First-principles data

Q: What does DFT-LDA give for Hf2GeN (space group P6_3/mmc, hexagonal)?
A: The volume per atom is 14.6 Å^3/atom.

Task: estimate the N12 result for Co2Fe3 (space group C2/m, monoclinic) (-1.2% (001) biaxial strain).
Answer: volume per atom 10.8 Å^3/atom